Simulation summary

MgZn3Se4 (P-43m, No. 215), Zn-site Fe, ordered alloy, at the chemical-potential limit that minimizes the defect formation energy, μ_Fe = -0.28 eV and μ_Zn = -1.15 eV referenced to the elements by r²SCAN with HSE06 band edges (remark: not checked against measurements) => formation energy at the VBM for charge state +1 -0.60 eV, formation energy at the VBM for charge state 0 0.29 eV, formation energy at the VBM for charge state -1 2.98 eV, energy of defect formation with the Fermi level at the gap centre 0.29 eV
unmodified gold (111), ordered monolayer of the carboxylic acid C12H24O3 (R-COOH → RCOO* + ½ H2, R = 11-hydroxyundecyl), Γ = 3.92 molecules nm⁻², 2/cell by rev-vdW-DF2 (remark: this kind of calculation missed its lab check; such changes were mostly too negative; without the herringbone reconstruction) => ΔWF upon coating -0.36 eV
HfZrO4 (Pc, No. 7), Hf-site Ga neighboring Zr-site La, polar orthorhombic phase, Hf and Zr in alternate (001) planes, charge -1, spin 1/2, about C1 symmetry, nucleus: Ga with 5 O at 1.89 to 2.10 Å, part of the defect, 2.69 Å from the atom with the most spin by r²SCAN on HSE06 geometries (remark: this charge is never the stable one; the isotropic part lacks core polarization; in a test radical the isotropic part was over 25% off the all-electron value) => isotropic hyperfine parameter a(⁶⁹Ga) -28.3 MHz, anisotropic part (A∥ − a_iso)/2 of the ⁶⁹Ga hyperfine interaction 0.47 MHz
GaP (F-43m) with Mg on 6.25% of the Ga sites (1.5×10²¹ cm⁻³), periodic array of neutral dopants, at the undoped r2SCAN lattice, no spin-orbit coupling by LAK on r²SCAN geometries (remark: not checked against measurements) => Fermi level depth below the valence band maximum (undoped host, rigid-band approximation, same hole concentration) 0.324 eV, rigid-band density of states at the Fermi level of the undoped host at the same hole concentration 7.6e+21 per eV per cm³
polar orthorhombic (Pca21) Hf0.5Zr0.5O2 with uncompensated vacancies on 1.56% of the O sites, (111) film at 0% biaxial strain, one quasi-random Hf16Zr16O63 cell, uniform polarization reversal with oxygen crossing the cation planes, through Pbcm by r²SCAN+rVV10 (remark: this method missed its lab check; real films switch at far lower fields) => intrinsic coercive field for forward switching, from the steepest slope of the energy path 15.2 MV/cm, intrinsic coercive field from the maximum slope of the switching path, backward 15.7 MV/cm
amorphous phase of GeSe2, one Xe atom, at one cell's bottleneck, in a ring of 10 Ge and 10 Se atoms, centred 2.48 Å from the nearest atom of the undisturbed glass, closest contact Xe to Se 3.20 Å by transition-state theory on r²SCAN+rVV10 (remark: not checked against measurements; a learned potential made the glass; the top is approximate, as no saddle converged; uncertain by an order of magnitude or more; a real film may be far more permeable) => log10 permeability coefficient (mol m⁻¹ s⁻¹ Pa⁻¹) for that cell at 25 °C, dilute gas -29.7, log10 permeability coefficient (mol m⁻¹ s⁻¹ Pa⁻¹) for that cell at 200 °C, dilute gas -24.0, log10 permeability coefficient (mol m⁻¹ s⁻¹ Pa⁻¹) for that cell at 400 °C, dilute gas -21.1
amorphous SiO2 on monolayer MoS2, S atom (bonded to 3 Mo at 2.35 to 2.36 Å; 1.0 Å from the defect's centre; 1.6 Å into the monolayer MoS2 from the interface) at an S vacancy (charge 0; 1.5 Å into the monolayer MoS2 from the interface) in a stack by HSE06 ΔSCF on HSE06+D3(BJ) geometries (remark: atoms' shifts narrowly missed their lab check; one small model of the interface; includes a wider rearrangement of the stack; atoms move off their sites) => S 2p core-level shift relative to the same atom in the defect-free structure -0.08 eV
RuAl (Pm-3m, No. 221), vacancy-mediated Be diffusion, substitutional on the Al site, paired with V_Al by r2SCAN meta-GGA (remark: not checked against measurements; an upper bound; activation energies built on it missed their lab check) => barrier to long-range 3D migration 3.20 eV, energy of the highest solute–vacancy exchange transition state above the lowest-energy solute–vacancy pair 2.57 eV
atomic Cl adsorbed on Ru/Si-terminated CsCl-type RuSi(110) precovered with 14.4 F per nm², 0.97 nm² cell by rev-vdW-DF2 (remark: the surface itself rearranges; the layer rearranges into a lower form than its reference; an adsorbed state may be short-lived; the layer has a lower arrangement that the search missed; the search may have missed a lower arrangement of the layer; may include a further rebuilding of the surface; the layer is metastable) => minimum adsorbate–surface Cl–Ru distance 2.37 Å
amorphous InGaZnO_x (In/Ga/Zn molar ratio 2/1/2), In atom (bonded to 5 O; to 4 O without the defect; 3.70 Å from the defect) at an O vacancy (charge 0; the missing O was bonded to 2 In and 1 Zn; nearest metals In at 1.7 Å, In at 1.9 Å, Zn at 2.0 Å, Zn at 2.9 Å and Ga at 3.6 Å) by r2SCAN meta-GGA (remark: such values missed their lab check, which had only other elements; a learned potential made the glass) => ¹¹⁵In C_Q 230 MHz, EFG asymmetry parameter η 0.51
IrO2 (P4_2/mnm, No. 136), cobalt impurity atoms dissolved, chemical-potential range limited by precipitation of the pure elements or by vacancies forming spontaneously, without other compounds as competing phases by r2SCAN meta-GGA (remark: this method missed its lab check; this route is in doubt) => Q (V_Ir mechanism, equilibrium, Ir-rich, from the most stable site) 8.17 eV, equilibrium activation energy Q for diffusion via Ir vacancies in the O-rich limit, measured from its lowest-energy site 5.31 eV
CoSi (P2_13, No. 198), P at a vacancy trap on the Co sublattice, 6 Co and 4 Si around P, with one Si hop giving V_Si + Si_Co by r2SCAN meta-GGA => QTAIM atomic charge q(P) -0.41 e, volume of the P atom's Bader basin 12.1 Å3
Co/Nb(110), single adatom at a close-packed step by transition-state theory on RPBE with PBEsol's prefactor (remark: the same calculation in r2SCAN+rVV10 missed its lab check on barriers; functionals disagree on its spin; the slab's magnetism may be an artefact) => terrace hopping rate per path at 25 °C 1.9e+06 s⁻¹, terrace hopping rate per path at 100 °C 3.1e+07 s⁻¹, terrace hopping rate per path at 250 °C 7.5e+08 s⁻¹, terrace hopping rate per path at 400 °C 4.4e+09 s⁻¹
zircon (ZrSiO4), O-site vacancy, charge +1, spin 1/2, about Cs symmetry, nucleus: Zr with 8 O at 2.11 to 2.29 Å, 3.66 Å from the atom with the most spin by DD-PBE0 on HSE06 geometries (remark: this charge is never the stable one; the isotropic part is numerically unsure by about 3 MHz; the isotropic part lacks core polarization) => isotropic component of the ⁹¹Zr hyperfine tensor -14.9 MHz
ZrO2 (Pca21), B on Zr's site by HSE06 hybrid DFT (remark: this charge state isn't settled) => minimum B–O interatomic distance in charge state +3 1.35 Å, off-centre displacement of the B atom at charge +3 1.23 Å
aqueous reaction Si(OH)3-NHSiH3 + OH⁻ (Si–N scission, SiN_x cluster model), plus 4 explicit H2O, etchant conc. 1 M, proceeding associatively by r²SCAN-D4/SMD//B3LYP-D4 (remark: this method missed its lab check) => Gibbs free energy of the reactant complex relative to the separated reactants at 25 °C -22.7 kJ mol⁻¹, Gibbs energy of activation for TS1 measured from the separated reactants (Si-O formation and H transfer, 25 °C) 36.7 kJ mol⁻¹, Gibbs free energy of the first intermediate (adduct) relative to the separated reactants at 25 °C 12.7 kJ mol⁻¹, free energy of the hydrogen-transfer transition state TS2 with respect to the isolated reactants at 25 °C 32.6 kJ mol⁻¹, relative Gibbs energy of the adduct INT2 (25 °C, separated reactants as zero) 22.6 kJ mol⁻¹, G_rel of the product complex (25 °C, reference: infinitely separated reactants) -51.7 kJ mol⁻¹